Calculated properties

Task: estimate the HSE result for an In–vacancy defect pair (In<sub>Ga</sub>–V<sub>Ga</sub>) in β-gallium(III) oxide (C2/m) (charge -2, spin 1/2, on the Ga site with 4 O at a mean 1.84 Å and the Ga site with 6 O at a mean 2.00 Å, about Cs symmetry, nucleus: Ga with 4 O at 1.83 to 1.87 Å, 4.29 Å from the atom with the most spin) (remark: the isotropic part lacks core polarization).
Answer: ⁶⁹Ga isotropic hyperfine coupling -4.15 MHz and dipolar hyperfine coupling T(⁶⁹Ga) (A∥ = A<sub>iso</sub> + 2T) 0.37 MHz